## N_O in a-InGaZnO4, at an O site originally bonded to In at 2.06 Å, Zn at 2.16 Å, In at 2.21 Å, In at 2.24 Å, Fermi level at the conduction band minimum, against ½N2 and ½O2
DD-PBE0 results
remark: a learned potential made the glass; not checked against measurements, and a related check on crystals missed; one site in one model; includes a lasting rearrangement of the glass
formation energy (charge -1): 3.37 eV

## gaseous SiOBr2, name: dibromooxosilicon
ωB97M-V//ωB97X-D3(BJ) results
vertical ionization energy: 10.86 eV
adiabatic ionization energy: 10.32 eV

## hydroxylated m-ZrO2(-111), bridging OH coverage 4.5 nm⁻², reaction C4H12NSi* + H2O → C4H13NOSi + H* at a full inhibitor layer of bis(dimethylamino)dimethylsilane (bound by SiMe2(NMe2)2 + H* → SiC4H12N* + C2H7N; 2.3 per nm²), simulation cell cross-section 1.33 nm²
ωB97M-V//r2SCAN+rVV10 results
remark: r2SCAN+rVV10 missed its lab check on layers' densities and losses
reaction energy (from the separated reactants to the adsorbed products): -0.09 eV
reaction energy (from the separated reactants to the separated products): 1.41 eV
reaction energy (from the separated reactants to the separated products, with the surface annealed): 1.25 eV
desorption energy of the gaseous product: 1.49 eV

## two-atom system of uncharged Li and Tc in free space, zero of energy at infinitely separated atoms, lowest electronic state obtained
scalar-relativistic MP2 results
remark: not checked against measurements
interaction energy (1.4 Å apart): 4.600 eV
interaction energy (1.5 Å apart): 3.037 eV
interaction energy (1.6 Å apart): 2.029 eV
interaction energy (1.8 Å apart): 1.052 eV
interaction energy (2 Å apart): 0.188 eV

## gas-phase reaction CH2F2 → CH2F + F
a collision-limit estimate on PBE0-D3(BJ) with Lindemann falloff results
remark: not checked against measurements
log10 of an upper bound on the rate constant in s⁻¹ (300 °C, in 100 Pa of N2): -29.9

## the aqueous oxidation of the Ge-Si bond of GeF3-SiH3 (a cluster model of SiGe) by peracetic acid, 3 further explicit waters, etchant at 1 mol/L, an alternative to the lowest path found, multistep oxidation
PBE0-D3(BJ)/SMD//B3LYP-D4 results
remark: this method missed its lab check; rough, as a constrained structure stands in for a saddle; ωB97M-V's barriers for Ge and SiGe are far above those from measured etch rates
Gibbs energy barrier at 25 °C (largest rise from the reactants or any minimum reached first): 53.7 kJ/mol

## the reaction Mo(C6H6)* → Mo(cyclo[CCHCHCHCHCH])* + H* on Mo(111)
harmonic transition-state theory on RPBE//rev-vdW-DF2 results
log10 of the forward rate constant in s⁻¹ (200 °C): 0.9
log10 of the forward rate constant in s⁻¹ (300 °C): 2.9
log10 of the forward rate constant in s⁻¹ (400 °C): 4.3
log10 of the backward rate constant in s⁻¹ (300 °C, per site at unit coverages): 4.2

## amorphous In2O3, In atom (bonded to 5 O; to 6 O without the defect; 3.22 Å from the defect) at interstitial H (charge -1; as a hydroxyl; nearest metals In at 2.7 Å, In at 2.9 Å, In at 2.9 Å, In at 3.0 Å and In at 3.2 Å)
r2SCAN results
remark: not checked against measurements; a learned potential made the glass; the structure isn't a minimum in HSE06; it may ionize in a larger cell; metals trap two of the electrons, and in HSE06 such forms are almost never as stable as charge +1; includes a lasting rearrangement of the glass; without the cell's charged background, about 0.2 eV higher per unit of positive charge; with the core hole its sign may differ
initial-state In 1s binding-energy shift (relative to its element's mean in the defect-free film): -0.10 eV
initial-state In 1s binding-energy shift (relative to the same atom without the defect): -0.35 eV

## dissociative electron attachment to gas-phase RuHCl3 yielding H⁻ and RuCl3
CCSD(T)//ωB97X-D3(BJ) results
remark: not checked against measurements; some of this molecule's thresholds have a large triples correction; a ground state's spin is unsure
thermochemical threshold energy at 0 K: 1.66 eV

## HfO2/SiO2 on Si(001), Si atom (bonded to 1 H at 1.47 Å, 2 O at 1.62 to 1.63 Å and 1 Si at 2.39 Å; bonded to the added H; 0.1 Å into the amorphous SiO2 from the Si/SiO2 interface at the channel's upper face) at interstitial H (charge +1; 1.3 Å into the amorphous SiO2 from the Si/SiO2 interface at the channel's upper face) in a stack
HSE06 results
remark: one small model of the interface
intrinsic-atomic-orbital (IAO) charge of Si (ground state): 1.14 e

## PH2 adsorbed on Si-terminated MnP-type RhSi(011) (axes b < a < c)
RPBE//rev-vdW-DF2 results
remark: the same calculation in rev-vdW-DF2 missed its lab check
formation energy (against PH3(g) and H2(g)): -0.58 eV

## H atom transfer from adsorbed AlH(CH3) to the Al-terminated Al3Ta(110) surface, leaving Al(CH3)*
harmonic transition-state theory on optB88-vdW//rev-vdW-DF2 results
remark: the same calculation in rev-vdW-DF2 missed its lab check on barriers
log10 of the forward rate constant in s⁻¹ (200 °C): 6.7
log10 of the forward rate constant in s⁻¹ (300 °C): 8.0
log10 of the forward rate constant in s⁻¹ (400 °C): 8.9